First-principles data

According to GGA-PBEsol, a neutral Pb interstitial in PbGe2F6 in C2/m (36-atom cell) has a calculated maximum gap around the Fermi energy of 1.304 eV and a calculated HOMO-LUMO energy gap ΔE$_{HL}$ of 0.489 eV.
According to PET-OMat-S (machine-learned potential), MgPb2S2Se in P3m1 has a bulk modulus B of 53 GPa.
According to GGA-PBEsol, LaYbSeS2 in Cmc21 has a longitudinal sound speed in the polycrystalline material of 4.509 km s⁻¹, a transverse elastic wave velocity in the polycrystal of 2.455 km s⁻¹ and a Debye temperature Θ$_D$ from the average sound velocity of 283.4 K.
According to AM05, a neutral Y vacancy (13-fold site) in a sheet of Y2OBr2 (20-atom cell) (remark: doubtful) has a workfunction of 4.0 eV.
According to GGA-PBEsol, monoclinic Ba$_4$GeBr$_4$ in C2/m, No. 12 has a bulk modulus B of 16 GPa.
According to GGA-PBEsol, Cl substituting for O (site 3 of 3) in BaI2O6 in C2/c (1 in 24) (remark: doubtful) has a substitutional energy of 2.0 eV.
According to LDA, the (11$\bar{2}$0) facet of trigonal BeSrSbH in P3m1, No. 156 (thickness t = 12.6 Å) has an ionization potential of 4.4 eV.
According to GGA-PBEsol, Ag incorporated on the Ge sublattice in hexagonal Mn$_3$Ge in P6$_3$/mmc, No. 194 (25% Ag doping) has a cell parameter a of 5.103 Å, a lattice parameter c of 4.100 Å, a ⟨d$_{NN}$⟩ (dopant site, 12-fold coordination) of 2.571 Å and a relative change in mean atomic volume of 0.606 %.